Simulation summary

| Formula | Symmetry | expt. | Functional | Shear modulus [GPa] | Young's modulus [GPa] | Poisson ratio | Density [g/cm³] | Hydrostatic bulk modulus [GPa] | Universal anisotropy index |
|---|---|---|---|---|---|---|---|---|---|
| F6 In2 Mn1 Zn1 | Fm$\bar{3}$m | - | r2SCAN+U | 22.0 | 60.5 | 0.37 | 5.28 | 79.3 | 0.48 |
| AgPSe | Pnma | - | r2SCAN | 13.4 | 37.0 | 0.38 | 5.29 | 51.6 | 3.7 |
| As2 K4 Ni1 | R$\bar{3}$m | - | r2SCAN+rVV10 | 8.4 | 21.8 | 0.30 | 2.52 | 18.3 | 1.3 |
| Ca2 Ni2 Zn1 | Immm | - | r2SCAN | 30.3 | 78.6 | 0.30 | 4.62 | 63.7 | 0.41 |
| Lu1 Na1 S2 | R$\bar{3}$m | - | r2SCAN | 36.6 | 89.0 | 0.22 | 5.04 | 51.2 | 0.39 |
| cubic LiZnSb | - | LiZnSb (GaGeLi type, P63mc): density = 5.222 g/cm³ | r2SCAN | 31.7 | 77.7 | 0.23 | 5.05 | 47.4 | 0.22 |
| Br1 Ho1 Mo1 O4 | P$\bar{1}$ | - | r2SCAN | 25.7 | 66.1 | 0.29 | 5.48 | 50.4 | 2.0 |
| Ba2 Pt1 Zn2 | C2/m | - | r2SCAN | 13.2 | 34.7 | 0.32 | 6.68 | 30.5 | 0.32 |
| Ag3 In1 Zn2 | Pmmn | - | r2SCAN | 28.2 | 76.3 | 0.35 | 9.18 | 86.9 | 0.41 |
| Ir1 La1 Mg2 | Cmcm | - | r2SCAN | 25.7 | 67.8 | 0.32 | 6.86 | 61.9 | 1.6 |
| K1 Ni1 Pa1 S3 | Cmcm | - | r2SCAN | 23.7 | 59.9 | 0.26 | 5.15 | 37.3 | 3.6 |
| C4H10DyN3O12 | P-1 | - | r2SCAN+rVV10 | 10.2 | 27.0 | 0.32 | 2.68 | 22.3 | 1.1 |
| C$_{14}$H$_{28}$N$_2$O$_{12}$Zn | P$\bar{1}$ | - | r2SCAN+rVV10 | 9.5 | 24.9 | 0.31 | 1.68 | 18.2 | 6.7 |
| In1 Nd2 Rh2 | P4/mbm | - | r2SCAN | 29.6 | 80.4 | 0.36 | 8.96 | 94.2 | 0.48 |
| Al9 La2 Pt3 | C2/c | - | r2SCAN | 74.1 | 184 | 0.24 | 7.39 | 116 | 0.14 |
| Nb1 Ni1 O4 | P2/c | - | r2SCAN+U | 63.1 | 169 | 0.34 | 5.75 | 176 | 1.2 |
| Ag2 In1 Mg4 Pd1 | R$\bar{3}$m | - | r2SCAN | 27.6 | 73.0 | 0.32 | 6.03 | 69.0 | 4.1 |
| MgHfRhZn | F-43m | - | r2SCAN | 49.7 | 132 | 0.33 | 9.33 | 130 | 0.91 |
| Ni1 Rh1 Ti4 | P4/mmm | - | r2SCAN | 74.8 | 195 | 0.30 | 6.58 | 161 | 0.17 |
| Ca2 In1 Mo1 O6 | P2$_1$/c | - | r2SCAN+U | 74.7 | 194 | 0.30 | 5.20 | 160 | 0.05 |
| Hf1 Se4 Ti1 | P2/m | - | r2SCAN+rVV10 | 25.5 | 62.0 | 0.22 | 6.34 | 30.3 | 3.2 |
| Co1 Sc1 Zn1 | Imma | - | r2SCAN | 54.1 | 140 | 0.29 | 6.22 | 110 | 0.40 |
| Cu1 In1 S3 Zr1 | P2$_1$/m | - | r2SCAN | 16.3 | 43.2 | 0.32 | 4.59 | 36.7 | 6.2 |
| Cu1 Sn2 Zr1 | P4/nmm | - | r2SCAN | 46.8 | 122 | 0.30 | 8.11 | 101 | 0.23 |
| La4 S4 Y1 | I4/m | - | r2SCAN+rVV10 | 37.7 | 96.6 | 0.28 | 5.35 | 73.6 | 1.3 |
| Sc2FeAlC | P4/mmm | - | r2SCAN | 78.6 | 191 | 0.22 | 3.95 | 112 | 0.74 |
| Ga1 Ge1 Nb6 | Pm$\bar{3}$ | - | r2SCAN | 55.4 | 151 | 0.36 | 8.49 | 179 | 0.15 |
| Al3 Ga1 Zn2 | P6$_3$/mmc | - | r2SCAN | 33.6 | 89.0 | 0.33 | 4.99 | 84.9 | 0.42 |
| TiMo$_2$AlC$_2$ MAX phase | - | - | r2SCAN | 139 | 349 | 0.25 | 6.67 | 233 | 0.07 |
| Mn2 Ni9 Sn1 | P4/mmm | - | r2SCAN | 90.9 | 234 | 0.29 | 8.98 | 184 | 0.91 |
| C10H18O4 | P-1 | - | r2SCAN+rVV10 | 6.3 | 16.4 | 0.30 | 1.32 | 12.8 | 3.1 |
| AuSO4 | Pbca | - | r2SCAN+rVV10 | 11.9 | 30.8 | 0.29 | 5.63 | 24.4 | 0.59 |